Relaxed structures from a DFT study of interstitial H near the interface of HfSiO4 on Si(001)

They can include metastable forms and reference structures, such as a clean host or a free molecule. Learned potentials proposed many of the starting structures, and made any amorphous part.

A periodic cell (H5Hf19O88Si123, charge -1), relaxed in r2SCAN:
235
Lattice="10.8885 0 0 0 10.8885 0 -1.2979 0.0441 32.6726" pbc="T T T"
O 9.269 1.456 0.142
O 1.232 3.956 0.065
O 3.616 6.841 0.067
Si 4.845 5.79 0.414
Si 5.636 10.261 0.421
Si 0.267 5.235 0.453
Si 8.122 2.522 0.631
Si 7.455 8.678 0.61
Si 10.366 0.368 0.692
Si 2.31 2.904 0.744
Si 2.561 7.941 0.709
Si 9.349 4.201 1.731
Si 6.499 1.255 1.755
Si 6.476 6.894 1.773
Si 3.857 9.55 1.838
Si 3.872 4.176 1.897
Si 9.207 9.593 1.882
Si 1.068 1.434 2.037
Si 1.124 6.745 2.052
Si 5.223 2.714 3.142
Si 7.916 5.52 3.081
Si 2.497 0.024 3.224
Si 10.587 8.201 3.216
Si 7.877 0.053 3.276
Si 10.61 2.87 3.285
Si 5.151 8.176 3.264
Si 2.534 5.457 3.377
Si 6.594 4.117 4.493
Si 3.839 1.416 4.57
Si 9.253 1.452 4.598
Si 9.221 6.848 4.561
Si 1.111 9.554 4.566
Si 6.525 9.559 4.613
Si 1.111 4.132 4.678
Si 3.853 6.857 4.689
Si 10.648 0.065 5.918
Si 5.252 5.462 5.938
Si 5.18 0.057 5.955
Si 2.482 2.747 5.975
Si 7.913 2.804 5.951
Si 10.611 5.523 5.955
Si 2.459 8.23 5.983
Si 7.896 8.203 5.959
Si 1.117 1.397 7.33
Si 6.554 1.427 7.299
Si 3.86 4.13 7.301
Si 9.277 4.151 7.332
Si 6.566 6.835 7.343
Si 1.088 6.871 7.319
Si 3.825 9.596 7.341
Si 9.284 9.585 7.282
Si 7.921 0.055 8.643
Si 2.482 5.506 8.64
Si 2.477 0.064 8.713
Si -0.239 2.781 8.68
Si 5.215 2.785 8.671
Si 7.932 5.499 8.717
Si -0.254 8.24 8.67
Si 5.194 8.217 8.687
Si 3.873 1.438 10.042
Si 9.267 1.409 10.019
Si 1.148 4.154 10.026
Si 3.812 6.861 10.04
Si 1.103 9.581 10.047
Si 6.58 9.587 10.038
Si 6.558 4.132 10.065
Si 9.292 6.887 10.054
Si -0.275 0.047 11.383
Si 5.238 0.08 11.402
Si 7.916 2.747 11.411
Si 2.535 2.818 11.39
Si -0.207 5.531 11.382
Si 5.183 5.51 11.4
Si 2.47 8.238 11.414
Si 7.932 8.237 11.429
Si 1.147 1.415 12.642
Si 9.311 4.141 12.684
Si 3.863 9.617 12.739
Si 6.581 1.396 12.843
Si 3.877 4.162 12.822
Si 1.112 6.897 12.798
Si 6.533 6.873 12.76
Si 9.276 9.605 12.819
Si 2.465 0.089 14.045
Si -0.175 2.771 13.971
Si 7.902 5.443 14.03
Si 2.501 5.563 14.145
Si 5.21 8.293 14.139
Si 5.225 2.768 14.209
Si -0.264 8.244 14.19
Si 7.936 0.038 14.257
Si 9.445 1.455 15.403
Si 1.119 4.125 15.365
Si 9.134 6.866 15.419
Si 3.736 1.432 15.491
Si 6.656 4.11 15.55
Si 3.89 6.912 15.529
Si 1.167 9.651 15.477
Si 6.564 9.542 15.682
Si -0.463 5.328 16.562
H 3.813 4.141 16.674
Si 5.667 5.913 16.679
Si 8.39 2.997 16.794
Si 2.704 3.147 16.79
Si 2.75 8.537 16.822
Si 4.913 10.803 16.829
Si -0.082 0.197 16.864
Si 7.354 7.578 16.862
O 9.399 4.233 17.234
O 3.875 9.634 17.505
H 9.842 10.156 17.538
O 0.343 6.203 17.66
O 0.819 1.075 17.874
O 5.359 0.803 18.132
O 8.145 2.103 18.107
H 5.316 5.581 18.083
O 2.083 8.199 18.287
O 2.375 3.06 18.365
O 7.622 7.535 18.484
Hf 0.543 7.173 19.314
O 3.125 0.592 19.593
Si 4.748 0.958 19.619
Hf 1.39 1.963 19.709
O 9.839 8.487 19.825
O -0.562 0.363 19.925
Hf 3.132 9.39 19.893
Hf 8.724 1.719 19.972
O 9.773 5.845 19.985
O -0.221 3.174 20.087
O 4.101 7.701 20.119
O 5.039 2.406 20.244
O 4.226 4.996 20.236
O 7.371 0.394 20.312
O 1.178 9.218 20.307
O 1.872 6.259 20.357
Hf 8.186 7.231 20.351
O 8.25 3.648 20.497
O 5.121 10.468 20.477
Si -0.341 9.784 20.56
Si 9.685 4.342 20.698
Si 3.453 6.332 20.741
O 2.585 3.037 20.989
Si 4.089 3.547 20.968
O 7.534 8.946 21.259
Si 6.542 10.309 21.435
O 6.943 6.2 21.644
O 1.273 0.868 21.848
O 9.223 1.626 22.13
O 3.084 9.708 22.05
O -0.694 9.808 22.139
O 9.969 4.687 22.273
O 3.566 6.515 22.329
O 9.209 7.288 22.347
O 4.767 3.843 22.472
O 5.663 9.177 22.601
Si 2.562 0.259 22.674
O 6.836 0.472 22.683
O 3.752 1.292 22.908
Si 7.908 1.607 23.137
Si 9.595 5.96 23.211
Hf 7.272 7.949 23.18
Hf -0.26 0.376 23.29
Hf 6.439 5 23.272
Hf 4.051 8.149 23.316
O 7.162 3.025 23.362
O 5.669 6.917 23.906
O 8.172 5.776 24.013
O 1.993 7.961 24.009
Hf 4.524 2.622 24.148
O 1.775 10.872 24.086
O -0.05 6.15 24.21
O 8.807 0.959 24.371
O 7.796 9.059 24.667
Si 1.265 6.787 24.88
O 5.616 1.256 25.019
O -0.295 10.008 24.968
O 5.555 4.351 25.155
O 2.379 5.643 25.204
O 3.898 9.166 25.17
O 2.976 3.087 25.304
Hf 1.665 9.415 25.695
Hf 8.793 10.278 25.78
Si 2.494 4.358 26.183
O 0.904 7.656 26.202
Si 5.855 1.062 26.579
Si 4.468 9.235 26.689
O 7.388 0.631 26.926
O 9.783 1.155 26.949
O 1.037 4.241 26.921
O 5.611 8.146 27.061
O 4.997 10.7 27.085
Hf 5.674 4.391 27.168
O 1.173 10.614 27.211
O 5.599 2.464 27.31
O 3.554 4.582 27.428
O 8.944 9.154 27.412
O 3.118 9.061 27.548
O 7.594 4.7 27.706
Si 0.166 0.755 27.806
O 1.09 1.993 28.393
O 5.16 6.114 28.627
Si 5.766 7.623 28.613
Hf 8.367 1.07 28.666
Hf 0.568 4.077 28.765
O 9.537 3.199 28.867
Si 8.437 8.872 28.907
Si 8.615 4.592 28.956
O -0.951 5.603 29.04
O 7.35 7.656 28.995
O 3.499 0.824 29.053
O -0.626 0.28 29.177
O 7.805 10.245 29.477
Si 2.273 1.677 29.568
O 5.215 3.776 29.559
O 1.593 5.701 29.627
O 4.877 8.53 29.595
Hf 3.324 9.751 29.644
Hf 3.659 5.021 29.677
O 7.158 2.061 29.794
O -1.12 8.492 29.824
O 2.375 3.291 29.88
O 1.587 8.758 29.918
O 7.695 4.553 30.302
Si 6.531 3.393 30.423
Hf 0.158 7.005 30.375
O 1.542 0.662 30.612
Hf 0.169 10.088 30.73
O 3.845 10.262 31.548
O 3.967 5.39 31.567
O -0.959 6.095 31.714
H 6.594 8.322 31.916
O 6.122 3.207 31.969
O 0.394 8.418 32.052
O -1.045 10.789 32.05
H 1.72 2.245 32.327

A periodic cell (H5Hf19O88Si123, charge +1), relaxed in r2SCAN:
235
Lattice="10.8885 0 0 0 10.8885 0 -1.2979 0.0441 32.6726" pbc="T T T"
O 9.24 1.444 0.133
O 1.199 3.949 0.055
O 3.591 6.826 0.063
Si 0.247 5.237 0.445
Si 4.825 5.784 0.43
Si 5.629 10.259 0.443
Si 8.099 2.515 0.624
Si 7.432 8.664 0.611
Si 10.346 0.363 0.677
Si 2.277 2.897 0.733
Si 2.552 7.936 0.721
Si 9.322 4.198 1.718
Si 6.477 1.254 1.756
Si 6.449 6.889 1.782
Si 3.841 9.545 1.844
Si 3.84 4.163 1.891
Si 9.187 9.584 1.868
Si 1.038 1.428 2.031
Si 1.1 6.739 2.05
Si 5.186 2.701 3.137
Si 7.884 5.505 3.074
Si 2.462 0.012 3.215
Si 10.554 8.188 3.207
Si 7.853 0.04 3.264
Si 10.574 2.862 3.272
Si 5.122 8.166 3.268
Si 2.502 5.442 3.371
Si 6.556 4.104 4.481
Si 9.184 6.835 4.549
Si 3.799 1.403 4.56
Si 9.218 1.442 4.583
Si 1.074 9.542 4.552
Si 6.495 9.55 4.604
Si 1.073 4.119 4.666
Si 3.816 6.844 4.68
Si 5.139 0.042 5.94
Si 10.605 0.05 5.898
Si 7.871 2.786 5.935
Si 5.21 5.446 5.924
Si 10.569 5.507 5.939
Si 7.856 8.186 5.947
Si 2.435 2.729 5.961
Si 2.416 8.214 5.967
Si 1.063 1.378 7.312
Si 6.51 1.411 7.281
Si 3.812 4.113 7.278
Si 9.231 4.134 7.311
Si 6.52 6.819 7.326
Si 1.044 6.855 7.299
Si 3.78 9.58 7.32
Si 9.24 9.572 7.261
Si 7.871 0.034 8.621
Si 5.162 2.767 8.644
Si 2.432 5.485 8.616
Si -0.304 8.221 8.643
Si 2.422 0.042 8.687
Si -0.298 2.757 8.661
Si 7.883 5.477 8.693
Si 5.143 8.199 8.667
Si 3.815 1.419 10.006
Si 9.2 1.392 10.004
Si 1.093 4.13 9.993
Si 6.499 4.115 10.036
Si 3.759 6.838 10.016
Si 9.237 6.872 10.02
Si 1.049 9.556 10.021
Si 6.527 9.568 10.015
Si -0.336 0.02 11.348
Si -0.27 5.503 11.336
Si 5.168 0.058 11.364
Si 7.825 2.719 11.393
Si 2.486 2.801 11.355
Si 5.138 5.498 11.375
Si 2.411 8.207 11.387
Si 7.871 8.207 11.401
Si 1.105 1.382 12.589
Si 9.219 4.142 12.633
Si 3.823 9.573 12.703
Si 6.467 1.376 12.829
Si 3.831 4.142 12.786
Si 6.483 6.848 12.751
Si 1.039 6.857 12.758
Si 9.211 9.579 12.777
Si -0.275 2.723 13.865
Si 2.405 0.034 13.985
Si 7.835 5.418 14.039
Si 2.507 5.58 14.102
Si -0.353 8.186 14.138
Si 5.163 8.268 14.132
Si 5.156 2.796 14.228
Si 7.825 10.881 14.19
Si 0.876 4.297 15.13
Si 9.287 1.462 15.284
Si 3.694 1.36 15.445
Si 9.013 6.892 15.426
Si 1.123 9.55 15.385
Si 3.845 6.911 15.55
Si 6.601 4.101 15.595
Si 6.508 9.522 15.686
H 1.617 3.551 16.32
Si -0.176 0.166 16.567
Si -0.574 5.398 16.573
Si 5.595 5.896 16.723
Si 8.364 2.977 16.803
Si 2.708 8.545 16.833
Si 4.889 10.795 16.834
Si 7.274 7.582 16.914
Si 2.165 2.205 17.037
O 9.402 4.2 17.221
O 0.884 1.237 17.311
O 3.824 9.66 17.504
H 9.944 10.341 17.615
O 0.338 6.181 17.651
O 5.31 0.833 18.124
O 8.24 2.043 18.102
H 5.201 5.53 18.105
O 2.046 8.229 18.292
O 2.444 2.849 18.46
O 7.618 7.544 18.513
Hf 0.579 7.151 19.323
Si 4.766 0.981 19.64
O 3.135 0.608 19.676
O 9.914 8.552 19.777
O -0.286 0.428 19.863
Hf 8.849 1.694 19.974
O 9.811 5.868 19.999
Hf 3.189 9.394 19.962
Hf 1.514 2.075 20.14
O 4.16 7.709 20.063
O -0.095 3.256 20.169
O 7.51 0.368 20.301
O 5.074 2.424 20.267
O 4.344 5.021 20.265
O 1.958 6.225 20.3
O 8.333 3.612 20.443
Hf 8.235 7.274 20.386
O 1.267 9.162 20.399
Si -0.228 9.814 20.539
O 5.205 10.514 20.483
Si 9.713 4.377 20.729
Si 3.526 6.353 20.731
Si 4.257 3.611 21.053
O 2.707 3.186 21.177
O 7.606 8.976 21.287
Si 6.626 10.345 21.458
O 7.054 6.205 21.666
O 1.403 0.925 21.941
O 9.347 1.637 22.11
O 3.178 9.742 22.09
O -0.628 9.888 22.096
O 9.954 4.722 22.3
O 3.62 6.575 22.307
O 9.304 7.348 22.345
O 4.926 3.87 22.534
O 5.742 9.227 22.62
O 6.922 0.563 22.657
Si 2.687 0.27 22.776
O 3.848 1.337 22.948
Si 8.036 1.654 23.131
Si 9.673 6.029 23.229
Hf 7.358 7.989 23.217
Hf -0.181 0.359 23.366
O 7.377 3.105 23.379
Hf 6.574 5.016 23.363
Hf 4.149 8.164 23.362
O 5.747 6.945 23.919
O 2.1 7.979 24.047
O 8.265 5.907 24.07
O 1.858 10.879 24.15
Hf 4.576 2.674 24.239
O 0.062 6.174 24.177
O 8.916 0.976 24.362
O 7.841 9.138 24.67
Si 1.358 6.798 24.894
O 5.691 1.292 25.028
O -0.235 9.99 24.984
O 5.633 4.367 25.18
O 2.456 5.639 25.207
O 3.994 9.204 25.179
O 3.007 3.089 25.355
Hf 1.762 9.401 25.771
Hf 8.861 10.305 25.829
Si 2.527 4.376 26.222
O 0.975 7.644 26.221
Si 5.917 1.089 26.595
Si 4.547 9.26 26.706
O 7.453 0.675 26.933
O 1.064 4.278 26.938
O -1.049 1.162 26.952
O 5.673 8.16 27.08
O 5.068 10.723 27.1
Hf 5.714 4.418 27.241
O 1.202 10.605 27.247
O 5.623 2.488 27.309
O 8.974 9.146 27.419
O 3.588 4.607 27.454
O 3.168 9.086 27.524
O 7.63 4.715 27.745
Si 0.213 0.771 27.829
O 1.139 2.013 28.392
Si 5.806 7.648 28.642
Hf 8.412 1.102 28.695
O 5.186 6.144 28.654
Hf 0.602 4.093 28.787
O 9.571 3.205 28.893
Si 8.473 8.885 28.925
Si 8.653 4.601 28.996
O 7.386 7.671 29.03
O 3.546 0.845 29.055
O -0.916 5.61 29.063
O -0.588 0.309 29.195
O 5.258 3.812 29.535
O 7.844 10.267 29.474
Si 2.32 1.696 29.574
O 1.625 5.716 29.641
O 4.907 8.571 29.595
Hf 3.677 5.047 29.704
Hf 3.35 9.783 29.674
O 7.171 2.076 29.793
O -1.079 8.513 29.83
O 2.413 3.308 29.895
O 1.621 8.772 29.931
O 7.728 4.553 30.338
Si 6.548 3.405 30.431
Hf 0.187 7.022 30.399
O 1.588 0.666 30.604
Hf 0.2 10.104 30.746
O 3.982 5.391 31.59
O 3.851 10.272 31.565
O -0.953 6.113 31.718
H 6.558 8.304 31.915
O 6.1 3.202 31.962
O -1.044 10.806 32.039
O 0.4 8.435 32.062
H 1.685 2.236 32.317

A periodic cell (H5Hf19O88Si123, charge -1), relaxed in r2SCAN:
235
Lattice="10.8885 0 0 0 10.8885 0 -1.2979 0.0441 32.6726" pbc="T T T"
O 9.247 1.449 0.138
O 1.204 3.957 0.067
O 3.585 6.829 0.058
Si 4.822 5.79 0.439
Si 5.627 10.263 0.449
Si 0.247 5.241 0.464
Si 8.104 2.517 0.636
Si 7.432 8.671 0.63
Si 10.35 0.367 0.692
Si 2.551 7.94 0.73
Si 2.279 2.905 0.755
Si 9.321 4.204 1.734
Si 6.477 1.261 1.768
Si 6.445 6.894 1.797
Si 3.842 4.173 1.91
Si 3.839 9.55 1.853
Si 9.188 9.593 1.888
Si 1.039 1.434 2.049
Si 1.099 6.749 2.064
Si 7.883 5.512 3.095
Si 2.464 0.018 3.235
Si 5.189 2.709 3.157
Si 10.556 8.198 3.23
Si 7.852 0.05 3.285
Si 10.574 2.87 3.292
Si 5.12 8.175 3.285
Si 2.502 5.456 3.39
Si 6.558 4.112 4.507
Si 3.801 1.411 4.582
Si 9.217 1.453 4.609
Si 9.184 6.844 4.572
Si 1.077 9.55 4.579
Si 6.494 9.559 4.626
Si 1.071 4.131 4.685
Si 3.816 6.856 4.705
Si 10.607 0.061 5.921
Si 5.211 5.456 5.946
Si 5.14 0.052 5.966
Si 2.434 2.741 5.976
Si 7.873 2.797 5.964
Si 10.569 5.517 5.964
Si 2.418 8.225 5.997
Si 7.856 8.196 5.97
Si 1.068 1.391 7.335
Si 6.511 1.42 7.311
Si 3.812 4.121 7.298
Si 9.235 4.147 7.345
Si 1.043 6.863 7.33
Si 9.242 9.584 7.286
Si 6.519 6.83 7.353
Si 3.784 9.592 7.353
Si 7.875 0.043 8.649
Si 2.436 5.492 8.641
Si 2.426 0.062 8.71
Si -0.294 2.767 8.688
Si 5.156 2.778 8.664
Si 7.882 5.49 8.722
Si -0.302 8.237 8.668
Si 5.146 8.207 8.698
Si 3.822 1.43 10.04
Si 9.204 1.402 10.033
Si 1.096 4.141 10.022
Si 3.76 6.845 10.043
Si 9.243 6.885 10.046
Si 1.049 9.584 10.041
Si 6.534 9.576 10.046
Si 6.482 4.13 10.055
Si -0.267 5.517 11.343
Si -0.33 0.038 11.37
Si 5.177 0.065 11.388
Si 7.816 2.735 11.399
Si 2.492 2.808 11.382
Si 5.132 5.507 11.396
Si 2.403 8.22 11.393
Si 7.879 8.219 11.43
Si 1.112 1.387 12.62
Si 9.223 4.149 12.623
Si 3.824 9.58 12.711
Si 3.843 4.145 12.82
Si 1.046 6.856 12.773
Si 6.482 6.854 12.771
Si 9.229 9.595 12.808
Si 6.48 1.377 12.856
Si -0.28 2.759 13.83
Si 2.421 0.036 13.982
Si 7.848 5.424 14.024
Si 2.504 5.596 14.09
Si 5.174 8.283 14.124
Si 5.155 2.773 14.241
Si -0.341 8.184 14.151
Si 7.855 10.896 14.219
Si 0.789 4.401 15.052
Si 9.345 1.485 15.295
Si 9.017 6.887 15.424
Si 1.14 9.567 15.393
Si 3.717 1.313 15.469
Si 3.866 6.909 15.529
Si 6.616 4.097 15.573
Si 6.523 9.511 15.692
H 1.597 3.392 16.168
Si -0.127 0.197 16.596
Si -0.579 5.393 16.551
Si 5.604 5.885 16.696
Si 8.375 2.994 16.779
Si 2.733 8.532 16.798
Si 4.912 10.772 16.821
Si 7.272 7.57 16.876
Si 2.19 2.214 17.006
O 9.389 4.219 17.245
O 0.936 1.205 17.438
O 3.841 9.639 17.54
O 0.322 6.192 17.645
H 9.949 10.348 17.597
O 5.338 0.814 18.119
O 8.219 2.069 18.096
H 5.194 5.508 18.073
O 2.084 8.193 18.277
O 2.492 2.861 18.449
O 7.612 7.54 18.498
Hf 0.581 7.151 19.291
Si 4.774 0.971 19.619
O 3.146 0.596 19.672
O 9.912 8.544 19.769
Hf 3.193 9.374 19.846
O -0.309 0.431 19.855
Hf 8.84 1.711 19.937
Hf 1.509 2.053 20.031
O 9.807 5.867 19.996
O -0.11 3.244 20.14
O 4.156 7.7 20.108
O 7.521 0.37 20.297
O 5.075 2.412 20.263
O 4.318 5.012 20.267
O 1.937 6.225 20.311
Hf 8.236 7.274 20.342
O 1.274 9.191 20.341
O 8.327 3.618 20.463
Si -0.227 9.817 20.511
O 5.214 10.504 20.468
Si 9.718 4.373 20.715
Si 3.502 6.34 20.741
Si 4.224 3.588 21.027
O 2.683 3.145 21.145
O 7.603 8.967 21.269
Si 6.628 10.342 21.432
O 7.046 6.202 21.654
O 1.389 0.915 21.907
O 9.346 1.636 22.109
O 3.174 9.726 22.061
O -0.619 9.872 22.076
O 9.974 4.717 22.289
O 3.597 6.543 22.325
O 9.293 7.341 22.348
O 4.898 3.856 22.515
O 6.919 0.548 22.648
O 5.743 9.221 22.609
Si 2.674 0.254 22.726
O 3.835 1.319 22.942
Si 8.026 1.647 23.116
Si 9.663 6.016 23.218
Hf 7.346 7.98 23.188
Hf -0.184 0.364 23.32
Hf 6.555 5.019 23.319
Hf 4.126 8.172 23.314
O 7.346 3.089 23.365
O 5.737 6.937 23.892
O 2.077 7.976 24.03
O 8.253 5.869 24.053
O 1.852 10.867 24.114
Hf 4.572 2.661 24.207
O 0.041 6.164 24.189
O 8.901 0.969 24.353
O 7.845 9.109 24.665
Si 1.341 6.798 24.886
O 5.69 1.291 25.02
O -0.237 9.996 24.967
O 5.625 4.361 25.174
O 2.442 5.643 25.211
O 3.981 9.186 25.162
O 3.009 3.092 25.339
Hf 1.748 9.408 25.734
Hf 8.858 10.298 25.798
Si 2.528 4.373 26.212
O 0.965 7.653 26.211
Si 5.914 1.082 26.583
Si 4.533 9.251 26.689
O 7.448 0.661 26.926
O 1.069 4.267 26.938
O -1.053 1.166 26.951
O 5.664 8.155 27.069
O 5.057 10.717 27.081
Hf 5.712 4.407 27.214
O 1.211 10.622 27.218
O 5.627 2.477 27.31
O 3.591 4.6 27.447
O 8.983 9.155 27.411
O 3.163 9.082 27.52
O 7.63 4.706 27.735
Si 0.213 0.767 27.819
O 1.133 2.009 28.398
O 5.191 6.136 28.646
Si 5.806 7.642 28.627
Hf 8.413 1.089 28.681
Hf 0.602 4.092 28.786
O 9.572 3.2 28.888
Si 8.479 8.881 28.913
Si 8.651 4.594 28.987
O 7.39 7.668 29.008
O 3.537 0.84 29.061
O -0.919 5.604 29.06
O -0.584 0.291 29.184
O 5.254 3.801 29.544
O 7.845 10.258 29.47
Si 2.311 1.692 29.581
O 1.624 5.714 29.641
O 4.912 8.561 29.589
Hf 3.684 5.042 29.706
Hf 3.356 9.774 29.674
O 7.178 2.07 29.783
O -1.079 8.504 29.828
O 2.412 3.305 29.894
O 1.623 8.777 29.932
O 7.726 4.547 30.328
Si 6.552 3.395 30.431
Hf 0.187 7.018 30.412
O 1.576 0.675 30.617
Hf 0.197 10.105 30.754
O 3.975 5.396 31.59
O 3.854 10.266 31.563
O -0.951 6.108 31.723
H 6.557 8.314 31.932
O 6.11 3.195 31.961
O -1.048 10.809 32.043
O 0.399 8.435 32.062
H 1.688 2.249 32.335

A periodic cell (H5Hf19O88Si123, net moment 1 μB), relaxed in r2SCAN:
235
Lattice="10.8885 0 0 0 10.8885 0 -1.2979 0.0441 32.6726" pbc="T T T"
O 9.266 1.458 0.142
O 1.229 3.957 0.064
O 3.618 6.845 0.072
Si 0.265 5.238 0.446
Si 4.845 5.791 0.41
Si 5.635 10.262 0.417
Si 8.118 2.525 0.625
Si 7.454 8.679 0.602
Si 10.364 0.37 0.688
Si 2.307 2.904 0.737
Si 2.559 7.944 0.705
Si 6.497 1.256 1.75
Si 9.348 4.203 1.725
Si 6.476 6.896 1.767
Si 3.857 9.551 1.835
Si 3.871 4.176 1.89
Si 9.204 9.594 1.876
Si 1.066 1.436 2.034
Si 1.123 6.746 2.048
Si 5.221 2.714 3.136
Si 7.915 5.522 3.074
Si 2.496 0.025 3.218
Si 10.586 8.202 3.209
Si 7.876 0.054 3.27
Si 10.608 2.873 3.28
Si 5.151 8.177 3.258
Si 2.533 5.457 3.371
Si 6.593 4.117 4.483
Si 3.838 1.417 4.562
Si 9.252 1.452 4.59
Si 9.22 6.848 4.553
Si 1.109 9.555 4.557
Si 6.524 9.559 4.605
Si 1.111 4.133 4.672
Si 3.853 6.857 4.681
Si 5.179 0.058 5.948
Si 10.647 0.065 5.911
Si 7.911 2.804 5.945
Si 5.251 5.462 5.931
Si 10.61 5.524 5.95
Si 2.482 2.747 5.969
Si 2.458 8.231 5.975
Si 7.896 8.203 5.953
Si 1.116 1.397 7.32
Si 6.553 1.427 7.29
Si 3.86 4.129 7.292
Si 9.276 4.15 7.322
Si 6.566 6.834 7.332
Si 1.088 6.872 7.31
Si 3.824 9.596 7.329
Si 9.283 9.585 7.272
Si 7.921 0.054 8.637
Si 2.483 5.507 8.635
Si 2.476 0.063 8.707
Si -0.239 2.781 8.675
Si 5.212 2.784 8.667
Si 7.932 5.498 8.712
Si -0.255 8.241 8.665
Si 5.194 8.217 8.681
Si 3.871 1.435 10.034
Si 9.267 1.408 10.01
Si 1.148 4.154 10.016
Si 3.813 6.862 10.031
Si 9.291 6.886 10.044
Si 1.105 9.579 10.038
Si 6.577 9.587 10.027
Si 6.558 4.13 10.055
Si -0.274 0.047 11.384
Si 5.236 0.077 11.402
Si 7.916 2.744 11.408
Si 2.534 2.819 11.39
Si -0.206 5.531 11.38
Si 5.185 5.51 11.398
Si 2.471 8.237 11.414
Si 7.93 8.236 11.425
Si 1.15 1.413 12.638
Si 9.311 4.14 12.672
Si 3.863 9.614 12.735
Si 6.581 1.393 12.834
Si 3.88 4.162 12.814
Si 1.113 6.894 12.792
Si 6.531 6.877 12.752
Si 9.276 9.6 12.807
Si -0.179 2.773 13.982
Si 7.907 5.444 14.034
Si 2.466 0.09 14.057
Si 2.503 5.56 14.15
Si 5.209 8.29 14.148
Si 5.226 2.765 14.211
Si -0.262 8.243 14.193
Si 7.936 0.032 14.255
Si 9.447 1.438 15.393
Si 1.129 4.117 15.365
Si 9.134 6.87 15.415
Si 3.738 1.437 15.492
Si 6.657 4.111 15.54
Si 3.888 6.908 15.531
Si 1.161 9.652 15.475
Si 6.572 9.538 15.677
Si -0.453 5.33 16.572
H 3.812 4.144 16.688
Si 5.666 5.906 16.689
Si 8.397 2.988 16.806
Si 2.707 3.147 16.814
Si 2.745 8.54 16.838
Si 4.918 10.803 16.832
Si -0.086 0.197 16.884
Si 7.358 7.572 16.877
O 9.408 4.226 17.218
O 3.882 9.631 17.475
H 9.839 10.153 17.551
O 0.348 6.213 17.656
O 0.821 1.085 17.867
O 5.365 0.794 18.135
O 8.155 2.087 18.104
H 5.315 5.567 18.09
O 2.076 8.212 18.294
O 2.381 3.053 18.381
O 7.625 7.532 18.488
Hf 0.543 7.173 19.33
O 3.127 0.578 19.585
Si 4.75 0.949 19.624
Hf 1.391 1.955 19.74
O 9.838 8.488 19.827
O -0.547 0.358 19.925
Hf 3.135 9.387 19.946
Hf 8.73 1.706 19.988
O 9.779 5.841 19.983
O -0.211 3.172 20.093
O 4.108 7.694 20.101
O 5.04 2.4 20.242
O 4.23 4.987 20.234
O 7.374 0.384 20.314
O 1.175 9.197 20.33
O 1.881 6.256 20.353
Hf 8.185 7.225 20.37
O 8.257 3.641 20.48
O 5.122 10.464 20.486
Si -0.342 9.778 20.573
Si 9.687 4.338 20.7
Si 3.464 6.328 20.738
O 2.591 3.03 20.995
Si 4.096 3.541 20.975
O 7.535 8.941 21.267
Si 6.544 10.303 21.449
O 6.945 6.193 21.646
O 1.28 0.86 21.845
O 9.227 1.621 22.125
O 3.087 9.706 22.064
O -0.7 9.809 22.147
O 9.96 4.683 22.275
O 3.577 6.52 22.323
O 9.215 7.284 22.341
O 4.771 3.837 22.476
O 5.665 9.174 22.61
Si 2.565 0.26 22.688
O 6.84 0.477 22.686
O 3.755 1.292 22.907
Si 7.916 1.609 23.14
Si 9.598 5.959 23.214
Hf 7.278 7.945 23.195
Hf -0.258 0.372 23.306
Hf 6.445 4.989 23.286
Hf 4.063 8.138 23.339
O 7.191 3.036 23.357
O 5.674 6.914 23.919
O 8.174 5.792 24.018
O 2.001 7.961 24.014
O 1.773 10.878 24.094
Hf 4.505 2.627 24.162
O -0.042 6.149 24.204
O 8.817 0.961 24.37
O 7.797 9.068 24.668
Si 1.269 6.787 24.882
O 5.615 1.27 25.018
O -0.294 10.006 24.974
O 5.55 4.347 25.152
O 2.383 5.642 25.204
O 3.9 9.173 25.175
O 2.959 3.083 25.314
Hf 1.668 9.412 25.71
Hf 8.794 10.28 25.791
Si 2.485 4.361 26.189
O 0.905 7.653 26.204
Si 5.855 1.07 26.578
Si 4.471 9.243 26.693
O 7.387 0.636 26.923
O 9.78 1.156 26.948
O 1.027 4.253 26.924
O 5.612 8.154 27.066
O 4.994 10.71 27.084
Hf 5.671 4.397 27.174
O 1.164 10.608 27.222
O 5.6 2.47 27.311
O 3.549 4.582 27.43
O 8.938 9.151 27.414
O 3.116 9.067 27.547
O 7.589 4.708 27.708
Si 0.162 0.759 27.809
O 1.088 1.997 28.388
O 5.152 6.119 28.626
Si 5.761 7.629 28.618
Hf 8.36 1.078 28.668
Hf 0.562 4.08 28.767
O 9.531 3.205 28.867
Si 8.429 8.876 28.911
Si 8.61 4.599 28.957
O -0.956 5.61 29.041
O 7.344 7.659 29.004
O 3.499 0.828 29.05
O -0.633 0.291 29.182
O 7.798 10.252 29.476
Si 2.272 1.681 29.564
O 5.213 3.783 29.554
O 1.589 5.704 29.628
O 4.869 8.535 29.597
Hf 3.317 9.757 29.642
Hf 3.653 5.025 29.675
O 7.153 2.066 29.798
O -1.126 8.499 29.826
O 2.371 3.293 29.88
O 1.58 8.758 29.916
O 7.691 4.559 30.304
Si 6.526 3.4 30.422
Hf 0.153 7.01 30.368
O 1.542 0.66 30.605
Hf 0.165 10.091 30.725
O 3.839 10.267 31.549
O 3.967 5.391 31.567
O -0.962 6.101 31.714
H 6.595 8.321 31.911
O 6.116 3.214 31.969
O 0.393 8.422 32.052
O -1.044 10.792 32.052
H 1.716 2.242 32.322
